Calculated properties

## antifluorite lithium selenide, +1% equibiaxial strain in (111)
PET-OMat-S (machine-learned potential) results
κl,avg (300 K): 7.580 W/mK
κph(300 K) perpendicular to the c axis: 7.499 W/mK
lattice thermal conductivity κL along c at 300 K: 7.741 W/mK
isotopically pure lattice thermal conductivity κ_pure at 300 K, averaged over x, y and z: 8.045 W/mK